We ran PBE0-D3(BJ) on the gas-phase reaction BiH2(OiPr) → BiH2 + OiPr and found that its R(Bi-O_LG) in the reactant, LG = leaving group is 2.062 Å, its summed Wiberg-Mayer bond order to the departing ligand is 0.77, its relaxed stretching force constant of the bond being broken is 270 N/m, its atoms-in-molecules (AIM) charge on the leaving ligand in the reactant is -0.59 e and its electronic bond dissociation energy without fragment relaxation is 248 kJ mol⁻¹.